First-principles data

A (11-20) slab of AcNaTe2 [R-3m, rhombohedral] (4.7 Å film) was studied in HSE06, where its surface energy σ equals 0.45 J m-2.
Within rev-vdW-DF2, ordered Mo0.25W0.75Te2 [Pm, monoclinic] (remark: doubtful: it includes the strain energy of another functional's geometry) is found to have a ΔH_f of -0.03 eV per atom.
A (1 1 0) slab of InZn3 [Cmcm, orthorhombic] (9.7 Å film) was studied in PBEsol, where its average distance from each atom to its closest neighbor equals 2.653 Å, its slab thickness between the outermost nuclei equals 7.767 Å and its shortest interatomic contact equals 2.502 Å.
Within rVV10, Pt substituting for Pd in VPd2Ag [P4/mmm] (1 in 16) is found to have an average DOS within approximately ±0.4 eV of the Fermi level of 0.878 states/eV per atom.
Within r2SCAN, RbKCd2As2 [P-3m1] is found to have a mean atomic volume of 31.0 Å3/atom.
Within LDA, Pb2Sr2Sb2O [I4mm, tetragonal] (remark: doubtful: it includes the strain energy of another functional's geometry) is found to have a ΔH_f of -1.05 eV per atom.
Within vdW-DF3-opt2, Ta2Tl3RbS2Br10 [Pmm2, orthorhombic] (remark: doubtful: it includes the strain energy of another functional's geometry) is found to have a ΔH_f of -1.24 eV per atom.
A (1 0 0) slab of PdCo3 [I4/mmm, tetragonal] (5.4 Å film) was studied in HISS (remark: doubtful: the run may have ended in a false, metastable or unconverged electronic or spin state), where its WF equals 4.35 eV.